DFT-r2SCAN run on Al2Sc (Fd-3m), off-center Cl on Al's site finished: point-defect relaxation volume from a 192-site supercell calculation = 9.1 Å³, nearest defect atom–Al distance = 2.42 Å, Δr(Cl), displacement of the defect atom from the site centre = 1.02 Å
RPBE ΔSCF on r2SCAN+rVV10 geometries run on bare Co(0001), surface Co atom (bonded to 9 Co, and to 2 F of the adsorbate; 0.2 Å above the adsorbate-free surface's top heavy atom; one of 2 alike) beside the adsorbed product of the step MoF6 → MoF5* + F*, coverage 1.19 per nm² (remark: its lab check passed, but had no case like this; the product may have lower forms; about the mean of a spin-split line) finished: Co 2p3/2 binding energy shift relative to the substrate peak = -0.25 eV
transition-state theory on rev-vdW-DF2//r2SCAN+rVV10 run on amorphous Si3N4 with 4.3 NH2 and 4.3 NH per nm², (2,4-dimethylpentadienyl)(ethylcyclopentadienyl)ruthenium adsorbed on a full inhibitor layer of acetic acid (bound by AcOH + NH2* → C2H3O2* + NH3; 4.3 per nm²), 1.16 nm² cell, gas at 10 Pa (remark: not checked against measurements; one patch of a glass that a learned potential made; the slab has a lower form; with estimated vibrations) finished: common logarithm of the fraction of sites occupied by the intact molecule at equilibrium at 250 °C, disregarding reactions = -7.7
DFT-HSE06 run on O3≡Si• dangling bond near the SiO2/Si(110) interface, 4.3 Å into the amorphous SiO2 from interface 2, Fermi level at the VBM of Si, against H2 molecules (remark: one site in one model; not checked against measurements) finished: ΔE_f (q = +1) from the H-terminated site = 1.14 eV, ΔE_f (q = 0) from the H-terminated site = 1.98 eV, ΔE_f (q = -1) from the H-terminated site = 3.99 eV
r2SCAN+rVV10 run on clean Ru(0001), MoCl5 adsorbed on a full inhibitor layer of 3-hexyne (bound by hexyne → C6H9* + ½ H2; 3.2 per nm²), less one molecule per cell,, 1.57 nm² cell finished: shortest chlorine–ruthenium distance, from the molecule to the surface = 2.36 Å, shortest molybdenum–ruthenium distance, from the molecule to the surface = 2.64 Å, Mo height of the precursor above the pristine layer's top heavy atom = -1.5 Å, Bader net charge of the adsorbate = -1.21 e
optB88-vdW//r2SCAN+rVV10 run on clean W(110), reaction Hf(NMe2)4 → Hf(NMe2)3* + NMe2* (Hf(NMe2)4 = tetrakis(dimethylamido)hafnium) at a full inhibitor layer of acetylacetone (enol) (bound by Hacac → C5H7O2* + ½ H2; 2.7 per nm²), 1.48 nm² cell (remark: not checked against measurements; the inhibitors move aside, over an unknown barrier) finished: reaction energy from the separated reactants to the adsorbed products = -0.22 eV
transition-state theory on rev-vdW-DF2//r2SCAN+rVV10 run on hydroxylated α-cristobalite SiO2(101) surface with a single-silanol density of 4.9 OH/nm², etch step (*O)2(*S)SiF + HF(g) + H2O(g) → (*O)(*S)SiF2 + *OH + H2O(g) (HF breaking the Si-O back bond, with H2O as the proton's relay; S in place of one of the site's O neighbours), 1.63 nm² cell (remark: r2SCAN+rVV10 missed its lab check on barriers; the products lie above the transition state) finished: log10 of the first-order rate constant in s⁻¹ for reaction of the adsorbed reactant at 25 °C = -8.7, log10 of the first-order rate constant in s⁻¹ for reaction of the adsorbed reactant at 250 °C = -0.1, log10 of the first-order rate constant in s⁻¹ for reaction of the adsorbed reactant at 600 °C = 4.5
PBEsol on rescaled r2SCAN geometries run on Cu (Fm-3m), Mg-Cl pair (Mg on Cu's site and Cl on Cu's site), 108-site supercell, 3.57 Å apart, on lattice sites 3.57 Å apart, sharing 4 host neighbours (remark: the same calculation in r2SCAN missed its lab check on indium's pairs in Cu and Ag) finished: E_b (positive if bound) = -0.037 eV
HSE06-D3(BJ)//r2SCAN+rVV10 run on hydrogen-covered Si(001) with a (2×1) reconstruction, neutral Bi atom on Si's site, 2.36 nm² cell (remark: its electronic state is in doubt; its k-points omit Γ, so the gap may be too wide) finished: theoretical gap of the thin slab with its surface states (with Bi in the third atomic layer (under a dimer row)) = 0.17 eV, highest occupied level of the slab (with Bi in the third atomic layer (under a dimer row), relative to vacuum) = -3.63 eV, lowest unoccupied level of the slab (with Bi in the third atomic layer (under a dimer row), relative to vacuum) = -3.47 eV, theoretical gap of the thin slab with its surface states (with Bi in the fourth atomic layer (between the dimer rows)) = 0.19 eV, highest occupied level of the slab (with Bi in the fourth atomic layer (between the dimer rows), relative to vacuum) = -3.65 eV, lowest unoccupied level of the slab (with Bi in the fourth atomic layer (between the dimer rows), relative to vacuum) = -3.46 eV
DFT (LDA) run on wurtzite AlN doped with 16.7% B on the cation sites, with the dopants aligned in continuous columns along the c axis, stress-free, Al40B8N48 cell, uniform polarization reversal through the layered hexagonal structure (remark: not checked against measurements) finished: transition-state energy for polarization switching, relative to the initial polar state = 362.8 meV per formula unit, ΔE between final and initial polarization states, E_final − E_initial, with dopants kept on their original sites = 0.0 meV per formula unit
LAK on r2SCAN geometries run on a-InGaZnO (In:Ga:Zn = 1:1:2), Ga atom (bonded to 4 O at 1.82 to 1.91 Å), defect-free, quenched sample 2 (remark: such values missed their lab check; a learned potential made the glass; the sign means little, as η is near 1) finished: ⁷¹Ga quadrupole coupling C_Q (eQV_zz/h) = -12.8 MHz
PBE0-D3(BJ)//ωB97X-D3(BJ) run on gas-phase dissociative ionization e⁻ + CH2OMe → OCH3⁺ (rearranged) + CH2 + 2 e⁻, parent molecule: methoxymethyl radical (remark: not checked against measurements) finished: thermodynamic energy threshold E_thr at 0 K = 11.43 eV